{"compound": "La2 P1 Pt2 Sb1", "space_group": "P3m1", "method": "r²SCAN", "formation energy from the elements [eV atom⁻¹]": -1.39}
{"compound": "Ga1 In1 S1 Te2", "space_group": "Cc", "system": "(001) plane strained biaxially by -1%", "method": "GGA-PBEsol", "volume per atom [Å3/atom]": 29.9}
{"compound": "Au2 Ti1", "space_group": "I4/mmm", "method": "r²SCAN", "mean density of states in a window of roughly ±0.2 eV centred on EF [states/eV per atom]": 0.455, "average vF [10⁵ m/s]": 3.317, "spin polarization near EF [%]": 44.71, "largest on-site spin moment [μ_B]": 0.473}
{"compound": "ordered MgS0.5Se0.5", "space_group": "P3m1", "method": "HSE03", "calculated electronic band gap [eV]": 3.67}